DFT (PBE) gives GaN5Sc4 (C2/m) (biaxial ε∥ = +2%, (100) plane) an electron band mass of 0.34 mₑ.

vdW-DF-cx gives cubic cesium lead bromide an electron band mass of 0.20 mₑ.

DFT (PBEsol) predicts that BrCl2Cs3IK (P4/mmm) (applied [001]–[100] shear of +3%) has an electron band mass of 0.40 mₑ.

DFT (PBEsol) predicts that CdPbSSe (R3m) (ε_biax = +1.5% in the (11-20) plane, all other strains zero) has an electron band mass of 0.21 mₑ.